{"compound": "antifluorite dipotassium hexabromoosmate", "system": "neutral vacancy on the osmium sublattice (V_Os), 36-atom simulation cell, with respect to the elemental phases", "method": "PET-OMat-S (machine-learned potential)", "energy of formation [eV]": 2.74}
{"compound": "Ta2NbWC4", "space_group": "P3m1", "system": "neutral Ta vacancy (site 1 of 2), 32-atom cell, from the pure elements", "method": "MACE-MPA-0 (machine-learned potential)", "energy of formation [eV]": 3.83}
{"compound": "β-trisilicon tetranitride", "space_group": "P6_3/m", "system": "neutral interstitial silicon (Si_i), 28-atom supercell, Si-rich conditions", "method": "DFT (LDA)", "remark": "doubtful: it includes the strain energy of another functional's geometry", "energy of formation [eV]": 5.82}
{"compound": "ScGaS3", "system": "neutral vacancy on the scandium sublattice (V_Sc) in a sheet, 35-atom simulation cell, with respect to the elemental phases", "method": "DFT-PBE", "energy of formation [eV]": 8.59}
{"compound": "Ga2O3 (gallia)", "space_group": "P-1", "system": "neutral interstitial oxygen (O_i), 30-atom supercell, Ga-rich conditions", "method": "rVV10", "remark": "doubtful: it includes the strain energy of another functional's geometry", "energy of formation [eV]": 5.36}
{"compound": "GaTe", "system": "neutral Ga vacancy in a sheet, 36-atom cell, Te-rich", "method": "PBE+D3", "remark": "doubtful: it includes the strain energy of another functional's geometry", "energy of formation [eV]": 1.49}
{"compound": "hexagonal zinc(II) sulfide", "system": "neutral vacancy on the sulfur sublattice (V_S), 36-atom supercell, Zn-rich conditions", "method": "MACE-MPA-0 (machine-learned potential)", "energy of formation [eV]": 2.33}
{"compound": "SiO2", "space_group": "Fddd", "system": "neutral O vacancy (site 2 of 2), 36-atom cell, Si-rich", "method": "DFT-PBEsol", "energy of formation [eV]": 1.20}
{"compound": "chalcopyrite magnesium silicon nitride", "system": "neutral vacancy on the nitrogen sublattice (V_N), 32-atom simulation cell, with respect to the elemental phases", "method": "DFT (r2SCAN)", "remark": "doubtful: it includes the strain energy of another functional's geometry", "energy of formation [eV]": 5.87}
{"compound": "InAlO3", "space_group": "R32", "system": "neutral antisite indium on the aluminum sublattice (In_Al), 40-atom simulation cell, with respect to the elemental phases", "method": "SevenNet-0 (machine-learned potential)", "energy of formation [eV]": 3.70}
{"compound": "GaAl2N3", "space_group": "Cmc2_1", "system": "neutral antisite nitrogen on the gallium sublattice (N_Ga), 24-atom simulation cell, with respect to the elemental phases", "method": "DFT (LDA)", "remark": "doubtful: it includes the strain energy of another functional's geometry", "energy of formation [eV]": 7.34}
{"compound": "Ga3AsN2", "space_group": "Cmc2_1", "system": "neutral fluorine interstitial (F_i), 36-atom simulation cell, with respect to the elemental phases", "method": "DFT-PBEsol", "energy of formation [eV]": -0.94}
{"compound": "TiOsP", "space_group": "P31m", "system": "neutral vacancy on the phosphorus sublattice (V_P) (next to 6 Os and 3 Ti), 27-atom simulation cell, with respect to the elemental phases", "method": "DFT-PBE", "remark": "doubtful: it includes the strain energy of another functional's geometry", "energy of formation [eV]": 1.12}
{"compound": "ringwoodite (dimagnesium silicate)", "system": "neutral vacancy on the magnesium sublattice (V_Mg), 56-atom simulation cell, with respect to the elemental phases", "method": "DFT-PBE", "energy of formation [eV]": 7.90}
{"compound": "C3Si3N8", "space_group": "Pm", "system": "neutral Si-on-C antisite (site 1 of 3), 42-atom cell, from the pure elements", "method": "LAK", "remark": "doubtful: it includes the strain energy of another functional's geometry", "energy of formation [eV]": -4.52}
{"compound": "Zr2GeSiO8", "space_group": "I-4", "system": "neutral Zr vacancy (site 2 of 2), 24-atom cell, from the pure elements", "method": "DFT-PBEsol", "energy of formation [eV]": 16.77}
{"compound": "BeZnO2", "space_group": "P3m1", "system": "neutral O vacancy (next to 1 Be), 36-atom cell, from the pure elements", "method": "MACE-MPA-0 (machine-learned potential)", "energy of formation [eV]": 3.70}
{"compound": "In3Ga2As5", "space_group": "Cm", "system": "neutral In vacancy (site 2 of 3), 30-atom cell, from the pure elements", "method": "DFT-PBEsol", "energy of formation [eV]": 2.78}
{"compound": "zinc blende indium monoarsenide", "system": "neutral vacancy on the indium sublattice (V_In), 32-atom supercell, In-rich conditions", "method": "DFT-PBEsol", "energy of formation [eV]": 3.36}
{"compound": "TaSnSe4", "space_group": "P-3m1", "system": "neutral interstitial tin (Sn_i), 24-atom simulation cell, with respect to the elemental phases", "method": "PBE+D3(BJ)", "energy of formation [eV]": 0.72}
{"compound": "WMo2TaN4", "space_group": "P-6m2", "system": "neutral vacancy on the nitrogen sublattice (V_N) (next to 3 Mo and 3 Ta), 32-atom simulation cell, with respect to the elemental phases", "method": "PET-OMat-S (machine-learned potential)", "energy of formation [eV]": 2.98}
{"compound": "TiSiC2", "space_group": "P3m1", "system": "neutral oxygen interstitial (O_i), 36-atom simulation cell, with respect to the elemental phases", "method": "MACE-MPA-0 (machine-learned potential)", "energy of formation [eV]": -1.47}
{"compound": "Si5C", "space_group": "I-4m2", "system": "neutral vacancy on the silicon sublattice (V_Si) (site 1 of 3), 30-atom supercell, Si-rich conditions", "method": "PET-MAD-S 1.6 (machine-learned potential)", "energy of formation [eV]": 1.15}
{"compound": "CoNiSi4", "space_group": "R-3m", "system": "neutral vacancy on the nickel sublattice (V_Ni), 24-atom simulation cell, with respect to the elemental phases", "method": "LAK", "remark": "doubtful: it includes the strain energy of another functional's geometry", "energy of formation [eV]": 2.71}
{"compound": "ordered CdTe0.75Se0.25", "space_group": "P-43m", "system": "neutral vacancy on the cadmium sublattice (V_Cd), 32-atom simulation cell, with respect to the elemental phases", "method": "DFT-PBEsol", "remark": "doubtful", "energy of formation [eV]": 2.36}
{"compound": "TiNbRu4Al2", "space_group": "R-3m", "system": "neutral antisite ruthenium on the titanium sublattice (Ru_Ti), 32-atom simulation cell, with respect to the elemental phases", "method": "DFT-PBE", "remark": "doubtful: it includes the strain energy of another functional's geometry", "energy of formation [eV]": 2.51}
{"compound": "ThSc3As4", "space_group": "Pm-3m", "system": "neutral Th vacancy, 32-atom cell, from the pure elements", "method": "DFT (LDA)", "remark": "doubtful: it includes the strain energy of another functional's geometry", "energy of formation [eV]": 4.62}
{"compound": "ordered InSe0.5S0.5", "space_group": "P-6m2", "system": "neutral interstitial sulfur (S_i), 32-atom simulation cell, with respect to the elemental phases", "method": "revPBE", "remark": "doubtful: it includes the strain energy of another functional's geometry", "energy of formation [eV]": 0.52}
{"compound": "ordered BaZr0.5Ti0.5O3", "space_group": "Amm2", "system": "neutral antisite zirconium on the barium sublattice (Zr_Ba), 30-atom simulation cell, with respect to the elemental phases", "method": "DFT-PBEsol", "energy of formation [eV]": 2.66}
{"compound": "Sn2PtS4Se2", "space_group": "P-3m1", "system": "neutral vacancy on the platinum sublattice (V_Pt), 36-atom simulation cell, with respect to the elemental phases", "method": "PET-MAD-S 1.6 (machine-learned potential)", "remark": "doubtful: it includes the strain energy of another functional's geometry", "energy of formation [eV]": 4.13}
{"compound": "PtCuAl4", "space_group": "R-3m", "system": "neutral vacancy on the aluminum sublattice (V_Al) (10-fold site), 24-atom simulation cell, with respect to the elemental phases", "method": "DFT (LDA)", "remark": "doubtful: it includes the strain energy of another functional's geometry", "energy of formation [eV]": 2.50}
{"compound": "TaAsO5", "space_group": "Pnma", "system": "neutral antisite arsenic on the tantalum sublattice (As_Ta), 28-atom simulation cell, with respect to the elemental phases", "method": "DFT (LDA)", "remark": "doubtful: it includes the strain energy of another functional's geometry", "energy of formation [eV]": 8.78}